DFT results

Q: What does r2SCAN meta-GGA give for La₂NiIr₃ (R3̄m, #166)?
A: The crystal density is 13.81 g/cm^3, the E_coh per atom is 6.33 eV per atom and the density of states at the Fermi level is 0.569 per eV per atom.

Task: estimate the r2SCAN meta-GGA result for Pd₂CuZn₂Al (P2₁2₁2₁, #19).
Answer: crystal density 8.78 g/cm^3, E_hull (compound itself excluded from the hull) 46 meV per atom, E_coh per atom 3.60 eV per atom and density of states at the Fermi level 0.25 per eV per atom

Task: estimate the r2SCAN+rVV10 result for LiPbAt3 (P3m1).
Answer: crystal density 6.80 g/cm^3 and E_hull (compound itself excluded from the hull) 39 meV per atom

Q: What does r2SCAN+U give for Cu2Ta4O11 (P21)?
A: The crystal density is 8.13 g/cm^3 and the E_hull (compound itself excluded from the hull) is 47 meV per atom.

Q: What does vdW-DF-cx give for InTa₂Nb₆S₂₄ (C2/m, #12)?
A: The crystal density is 5.00 g/cm^3, the E_hull (compound itself excluded from the hull) is 78 meV per atom and the density of states at the Fermi level is 0.30 per eV per atom.

Q: What does r2SCAN+rVV10 give for BaMoF₈ (P422, #89)?
A: The crystal density is 4.71 g/cm^3, the E_hull (compound itself excluded from the hull) is 2 meV per atom and the E_coh per atom is 4.67 eV per atom.

Q: What does r2SCAN+rVV10 give for CdGaSbS (Pmn2₁, #31)?
A: The crystal density is 5.24 g/cm^3, the E_hull (compound itself excluded from the hull) is 17 meV per atom and the E_coh per atom is 3.04 eV per atom.

Q: What does r2SCAN+rVV10 give for HgCd₂BeTe₄ (Pmm2, #25)?
A: The crystal density is 6.30 g/cm^3, the E_hull (compound itself excluded from the hull) is 33 meV per atom and the E_coh per atom is 2.54 eV per atom.

Task: estimate the r2SCAN meta-GGA result for Na₂PdH₄ (P4/mmm, #123).
Answer: crystal density 2.93 g/cm^3 and E_coh per atom 2.55 eV per atom

Task: estimate the r2SCAN meta-GGA result for BeSe (P63/mmc).
Answer: crystal density 4.92 g/cm^3, E_hull (compound itself excluded from the hull) 565 meV per atom and E_coh per atom 3.54 eV per atom
Measurements on BeSe (F-43m) find a cohesive energy of 725 kJ/mol (heats of formation). Measurements on BeSe (sphalerite, F-43m) find a density of 4.315 g/cm³.

Q: What does DFT (PBEsol) give for HfTaW2C (P4/mmm)?
A: The crystal density is 16.26 g/cm^3, the E_hull (compound itself excluded from the hull) is 155 meV per atom and the density of states at the Fermi level is 0.36 per eV per atom.

Task: estimate the r2SCAN meta-GGA result for SrPd₂Au₄ (I4/mmm, #139).
Answer: crystal density 13.47 g/cm^3, E_hull (compound itself excluded from the hull) 21 meV per atom, E_coh per atom 3.84 eV per atom and density of states at the Fermi level 0.33 per eV per atom

Q: What does r2SCAN meta-GGA give for SnBrF (Pna21)?
A: The crystal density is 4.67 g/cm^3, the E_hull (compound itself excluded from the hull) is -2 meV per atom and the E_coh per atom is 3.46 eV per atom.

Task: estimate the r2SCAN+U result for K₃NiO₄ (Fmm2, #42).
Answer: crystal density 2.92 g/cm^3 and E_hull (compound itself excluded from the hull) 172 meV per atom

Task: estimate the r2SCAN meta-GGA result for CuB3S4 (C2/m).
Answer: crystal density 3.24 g/cm^3 and E_coh per atom 4.70 eV per atom

Task: estimate the r2SCAN meta-GGA result for Pb₅Bi₄Sn₂Te₁₁Se₂ (P1̄, #2).
Answer: crystal density 7.13 g/cm^3, E_hull (compound itself excluded from the hull) 36 meV per atom and E_coh per atom 2.85 eV per atom

Task: estimate the r2SCAN meta-GGA result for NaAgIn₂O₄ (P6₃/mmc, #194).
Answer: crystal density 6.51 g/cm^3, E_hull (compound itself excluded from the hull) 0 meV per atom and E_coh per atom 4.07 eV per atom

Q: What does r2SCAN+U give for K₄Ni₃F₁₀ (I4/mmm, #139)?
A: The crystal density is 3.70 g/cm^3 and the E_hull (compound itself excluded from the hull) is 0 meV per atom.

Task: estimate the r2SCAN+rVV10 result for hexagonal GaTe (P6₃/mmc, #194).
Answer: crystal density 5.38 g/cm^3, E_hull (compound itself excluded from the hull) -83 meV per atom and E_coh per atom 3.18 eV per atom
When GaTe (monoclinic, C2/m) is measured, the density is 5.44 g/cm³.

Task: estimate the r2SCAN meta-GGA result for PtCu₄ (I4/m, #87).
Answer: crystal density 12.13 g/cm^3, E_hull (compound itself excluded from the hull) 19 meV per atom, E_coh per atom 4.36 eV per atom and density of states at the Fermi level 0.31 per eV per atom

Task: estimate the DFT (PBEsol) result for Ca₃Ta₂Nb₄O₁₂ (Pmm2, #25).
Answer: crystal density 6.69 g/cm^3 and E_hull (compound itself excluded from the hull) -2 meV per atom

Q: What does r2SCAN meta-GGA give for OsO₂ (P4₂/mnm, #136)?
A: The crystal density is 11.59 g/cm^3, the E_hull (compound itself excluded from the hull) is -33 meV per atom, the E_coh per atom is 5.65 eV per atom and the density of states at the Fermi level is 0.35 per eV per atom.
Experiment gives it a density of 11.37 g/cm³ (single crystal) and a cohesive energy of 5.47 eV per atom (heats of formation).

Q: What does r2SCAN+rVV10 give for KSbSe2 (C2/c)?
A: The crystal density is 4.12 g/cm^3 and the E_coh per atom is 3.09 eV per atom.

Q: What does r2SCAN meta-GGA give for YNi₄Zn₈ (I4/mmm, #139)?
A: The crystal density is 7.89 g/cm^3, the E_hull (compound itself excluded from the hull) is 15 meV per atom, the E_coh per atom is 2.96 eV per atom and the density of states at the Fermi level is 0.50 per eV per atom.